{"formula": "HoAlO3", "sg": "Pnma", "case": "(100) surface", "xc": "DFT (r2SCAN)", "surface energy γ [J/m2]": 1.75}
{"formula": "(130) Rh3Te2 surface", "sg": "Cmcm", "xc": "r2SCAN+rVV10", "surface energy γ [J/m2]": 0.94}
{"formula": "Rb4MgBr6", "sg": "R-3c", "case": "(02-21) surface", "xc": "r2SCAN+rVV10", "surface energy γ [J/m2]": 0.27}
{"formula": "(11-21) GaCu3Nb2 surface", "sg": "P63/mmc", "xc": "DFT (r2SCAN)", "surface energy γ [J/m2]": 2.13}